{"formula": "(100)-oriented tetragonal SrMgGaGe2 surface", "sg": "I-4m2, no. 119", "case": "thickness t = 4.3 Å", "xc": "r2SCAN", "D(E) averaged from about 0.2 eV below to about 0.2 eV above EF [states/eV per atom]": 0.814}
{"formula": "Sc2GaAlN4", "sg": "C2/m", "case": "(010) surface, 4.6 Å film", "xc": "HISS", "conduction band minimum below the vacuum level [eV]": 2.5}